First-principles data

Sr$_{2}$Zn$_{3}$HgAl$_{4}$ in Amm2 was studied in SCAN (remark: doubtful: it includes the strain energy of another functional's geometry), where its energy of mixing from SrZn2Al2 and SrHg2Al2 in the I4/mmm structure equals -6.922 meV/atom.